Calculated properties

We ran r²SCAN on interstitial S in gadolinium orthogallate (Pnma) and found that its relaxation volume of one S interstitial is 24.9 Å^3 and its change in total magnetization of the cell upon insertion of one S atom is 0.00 μB.
When interstitial S in tricopper silicide (P6_3/mmc) is calculated with r²SCAN, the relaxation volume of one S interstitial is 27.7 Å^3 and the change in total magnetization of the cell upon insertion of one S atom is 0.00 μB.
When interstitial S in monoclinic dysprosium oxide (C2/m) is calculated with r²SCAN (remark: 4f moments left out), the relaxation volume of one S interstitial is 21.7 Å^3 and the change in total magnetization of the cell upon insertion of one S atom is 0.00 μB.
We ran r²SCAN on interstitial S in ZrMoN (P4/nmm) (remark: with one N atom pushed out of its site) and found that its relaxation volume of one S interstitial is 16.6 Å^3.
We ran r²SCAN on interstitial S in CaCu6O8 (Fm-3m) and found that its relaxation volume of one S interstitial is 63.1 Å^3 and its change in total magnetization of the cell upon insertion of one S atom is 2.12 μB.
We ran r²SCAN on interstitial S in Hf2Ta2C3 (C2/m) (remark: with one C atom pushed out of its site) and found that its relaxation volume of one S interstitial is 7.5 Å^3.
We ran r²SCAN on interstitial S in Zr3RuO (Cmcm) (remark: with one O atom pushed out of its site) and found that its relaxation volume of one S interstitial is 22.6 Å^3.
We ran r²SCAN on interstitial S in cubic perovskite SrTaO3 (Pm-3m) (remark: with one O atom pushed out of its site) and found that its relaxation volume of one S interstitial is 11.6 Å^3.
When interstitial S in AlRuO4 (P2_1/c) is calculated with r²SCAN, the relaxation volume of one S interstitial is 16.4 Å^3 and the change in total magnetization of the cell upon insertion of one S atom is 2 μB.
When interstitial S in NiPt3Si4 (P2_1/m) is calculated with r²SCAN, the relaxation volume of one S interstitial is 24.6 Å^3 and the change in total magnetization of the cell upon insertion of one S atom is 0.00 μB.
We ran r²SCAN on interstitial S in alpha-Ta3Ge and found that its relaxation volume of one S interstitial is 15.3 Å^3 and its change in total magnetization of the cell upon insertion of one S atom is 0.00 μB.
When interstitial S in epsilon-Cu3Sn (Pmmn) is calculated with r²SCAN, the relaxation volume of one S interstitial is 34.3 Å^3 and the change in total magnetization of the cell upon insertion of one S atom is 0.00 μB.